| crystal | symmetry | method | E$_{mix}$ (ref. YPtBi and ScPtBi, both F-43m) [meV per atom] |
|---|---|---|---|
| YSc$_{3}$Pt$_{4}$Bi$_{4}$ | #215 | DFT (LDA) | 7.760 |